Simulation summary

RPBE//rev-vdW-DF2 predicts that Al(CH3)F adsorbed on Al-terminated Al3Ta(110) (remark: the same calculation in rev-vdW-DF2 missed its lab check) has a formation energy (against Al(s), CH4(g), HF(g) and H2(g)) of -1.18 eV. r²SCAN predicts that a free-standing (001) nanofilm (thickness 0.64 nm) of titanium disilicide (Fddd) (a shortest and c longest, 3 atomic planes, 5.1 ordered H adatoms per nm² on the top side, I ∥ [100] at 300 K) (remark: not checked against measurements) has a ballistic conductance per width of 3.23 G₀/nm, a ballistic conductance per cross-sectional area of 0.392 ×10¹⁵ S/m², a ratio to the bulk's ballistic conductance per area of 0.586, a ratio to the bulk's conductivity (at the same constant relaxation time) of 0.319 and a ratio to the clean film's ballistic conductance (along the same crystal direction) of 0.637. HSE06 on r2SCAN geometries predicts that an O atom (bonded to 2 In, 1 Ga and 1 Zn; 2.94 Å from the defect) at an O vacancy (charge 0; the missing O was bonded to 1 In, 1 Ga and 1 Zn; nearest metals Ga at 1.4 Å, In at 1.8 Å, Zn at 2.0 Å, In at 3.6 Å and In at 3.8 Å) in a-In–Ga–Zn–O with cation ratio In:Ga:Zn = 2:1:1 (remark: such values missed their lab check; a learned potential made the glass) has a quadrupole coupling C_Q of ¹⁷O of 0.94 MHz. B3LYP-D4/C-PCM predicts that the first transition state in the aqueous cleavage of the Sn-O bond of Sn(OH)3-OZn(OH)(H2O)2 (a cluster model of an oxide of In, Ga, Zn or Sn, such as IGZO or ITO) by F⁻ (3 further explicit waters, etchant at 1 mol/L, a path on which the metal first binds the new group; at this point: Sn-F forms) has a Sn-O distance (bond to the leaving group) of 2.094 Å, a magnitude of the imaginary frequency of 90 cm-1, a Sn-F distance (forming bond) of 3.030 Å and an angle between the forming bond and the bond to the leaving group of 77 degrees. ωB97M-V//ωB97X-D3(BJ) predicts that the gas-phase dissociation Mg(OH)(OEt)⁺ → Mg(OEt)⁺ + OH (remark: not checked against measurements) has a dissociation energy at 0 K of 2.87 eV. LC-ωPBE-D3(BJ)/SMD//B3LYP-D4 predicts that the aqueous cleavage of the Sn-O bond of Sn(CH3)(OH)2-OSn(OH)2CH3 (a cluster model of a tin-oxo resist) by HF2⁻ (3 further explicit waters, etchant at 1 mol/L, a path on which the metal first binds the new group) (remark: this method missed its lab check; the metal has fewer neighbors than in many solids, so may react far more easily than its film; the metal may hold too few waters; ωB97M-V's barriers on metals are below measured ones; forms with a further bridge, which can be much lower, were left out) has a Gibbs energy barrier at 25 °C (largest rise from the reactants or any minimum reached first) of 28.4 kJ/mol and a log10 of the Eyring rate per bond in s⁻¹ (25 °C, 1 mol/L of etchant) of 7.8. ωB97X-V predicts that the reactant complex of the gas-phase oxidative addition Ru(cymene) + SiH2Cl2 → Ru(SiH2Cl)(cymene)Cl (triplet; cymene: p-cymene) has a total Hirshfeld charge on the first reactant's atoms of 0.04 e and a net spin population on the first reactant's atoms of 2.00. ωB97M-V/SMD//B3LYP-D4 gives the aqueous oxidation of the Ge-H bond of GeH(GeH3)2-H (a cluster model of germanium) by peracetic acid with HF (3 further explicit waters, etchant at 1 mol/L, its parts already together, one-step oxidation) (remark: this method missed its lab check; the change with temperature is unreliable; B3LYP-D4 and ωB97M-V disagree, so the saddle may be misplaced; probably too high, as this functional overestimates saddles with a long O-O bond; ωB97M-V's barriers for Ge and SiGe are far above those from measured etch rates) a Gibbs energy barrier at 80 °C (largest rise from the reactants or any minimum reached first) of 132.8 kJ/mol and a log10 of the Eyring rate per bond in s⁻¹ (80 °C, 1 mol/L of preassociated etchant) of -6.8. r2SCAN+rVV10 gives the etch step HBr(g) → Br (on 1 Ru) + H (on 1 O) (HBr splitting its H-Br bond, starting over Ru and O) on (110)-oriented RuO2 with a clean surface (1.18 nm² supercell) (remark: r2SCAN+rVV10's magnetism here may be an artefact) a zero-point correction to the reaction energy (from the separated reactants to the product) of 0.17 eV. ωB97M-V/SMD//B3LYP-D4 with no outer waters predicts that the [In(NH3)3(OH)(H2O)2]²⁺ complex in water (octahedrally coordinated, singlet spin state) has an intrinsic atomic orbital charge on In of 1.62 e, a mean intrinsic atomic orbital charge per ammonia ligand of 0.24 e, an intrinsic atomic orbital charge on the hydroxide ligand of -0.63 e, a mean intrinsic atomic orbital charge per water ligand of 0.15 e and an intrinsic atomic orbital charge on the most positive H of 0.434 e. r2SCAN-D4//ωB97X-D3(BJ) gives the gas-phase dissociation RhCp(NH3) → RhCp + NH3 (remark: not checked against measurements) a bond dissociation energy at 0 K of 1.18 eV. r2SCAN+rVV10 gives a 3-atom Rh cluster on TiN(111), with a full layer of O in the places of the next N (lowest flat-lying form) (remark: an idealized termination) a shortest Rh-Rh distance within the cluster of 2.44 Å, a shortest distance to a surface O atom of 1.95 Å, a net Bader charge on the cluster of 0.71 e, a net Hirshfeld spin moment on the cluster of 1.0 μB and an adhesion energy against the free cluster frozen in this shape (positive if bound) of 3.05 eV. r2SCAN+rVV10 on rescaled rev-vdW-DF2 geometries predicts that P in place of one Rh atom 0.8 Å below the Si-terminated MnP-type RhSi(011) surface (axes b < a < c, P relaxes off the site) (remark: the same calculation in rev-vdW-DF2 missed its lab check on pure metals; metastable, as the impurity lies lower away from the site; reference state: a whole plane shifted sideways, so it may depend on the slab's size) has a segregation energy (from the like site 3.3 Å deep, negative if this site is favored) of -1.20 eV. r²SCAN gives wurtzite GaN alloyed with Y at 33.3% of the cation sites ((0001) monodomain film, in-plane biaxial strain +1%, a single quasi-random Ga32Y16N48 configuration) (remark: not checked against measurements) a piezoelectric constant e33 of 1.98 C/m², a piezoelectric constant e31 of -0.61 C/m², a piezoelectric constant e15 of -0.28 C/m² and a piezoelectric constant e31,f of a clamped film of -1.66 C/m². RPBE//rev-vdW-DF2 predicts that the reaction Ru(C2H5)(Cp)* → Ru(C2H5)* + (Cp)* on Ru(10-15) has an activation barrier from the adsorbed reactant of 0.22 eV. r²SCAN gives a regular Si-O bond near the interface of HfO2/SiO2 on Si0.75Ge0.25(001) strained to Si (0.5 Å into the amorphous SiO2 from interface 1, the upper (001) face of Si0.75Ge0.25 against SiO2, total charge 0, reaction: Si-O + H2 → Si-H + H-O) (remark: one path at one site in one model; may include a change elsewhere in the stack; not checked against measurements) a reverse barrier of 0.90 eV.